formula & symmetry & method & result & measured \\
\hline
FrBiF6 & R-3, no. 148 & PBEsol & density 5.61 g/cc & - \\
MgAl2GeSb4 & I-4, no. 82 & r2SCAN+rVV10 & density 4.40 g/cc; decomposition energy (negative if stable) 71 meV/atom; cohesive energy of the solid 3.22 eV/atom & - \\
Cu2MgS2 & P-3m1, no. 164 & r2SCAN & density 4.62 g/cc; decomposition energy (negative if stable) 62 meV/atom & - \\
Sn2ClF3 & P2_13, no. 198 & r2SCAN & density 4.57 g/cc; decomposition energy (negative if stable) -16 meV/atom; cohesive energy of the solid 3.86 eV/atom & - \\
Nb2BN & Cmcm, no. 63 & r2SCAN+rVV10 & density 7.95 g/cc; decomposition energy (negative if stable) 29 meV/atom; cohesive energy of the solid 7.24 eV/atom; density of states at the Fermi level 0.25 per eV per atom & density = 7.85 g/cm³ (orthorhombic, powder, X-ray density, nitrogen-deficient Nb2BN(1-x), X-ray diffraction) \\
CaCuGe & P4/nmm & r2SCAN+rVV10 & density 4.97 g/cc; cohesive energy of the solid 3.96 eV/atom; density of states at the Fermi level 0.486 per eV per atom & - \\
RhBe2 & I4/mmm, no. 139 & PBEsol & density 6.87 g/cc; density of states at the Fermi level 0.20 per eV per atom & RhBe2 (phase not stated): density = 6.775 g/cm³ (X-ray density) \\
Ca3Sn2Ge3 & Cmcm & r2SCAN+rVV10 & density 4.71 g/cc; decomposition energy (negative if stable) 86 meV/atom; cohesive energy of the solid 3.75 eV/atom; density of states at the Fermi level 0.47 per eV per atom & - \\